Ca4RhAu (C2/c) was studied in r2SCAN, where its ε″ (interband, 3 eV) equals 5.3 and its ε″ (interband, 5 eV) equals 3.7.